According to r²SCAN, the recoil ejection of Hf from the surface of Cl-exchanged hydroxylated monoclinic HfO2(-111) slab with 2.3 terminal and 2.3 bridging OH nm⁻² and 0.8 Cl nm⁻² in place of OH (kick along the outward normal to the Hf atom, which has 6 Hf-O and 1 Hf-Cl bonds to the surface and lies 1.91 Å below the highest atom, 1.31 nm² cell at 0 K) (remark: not checked against measurements) has a ΔE for removal of neutral Hf to infinity (all atoms frozen) of 24.94 eV.